Calculated properties

According to HSE06, β-iron phosphate has a theoretical band gap of 4.15 eV.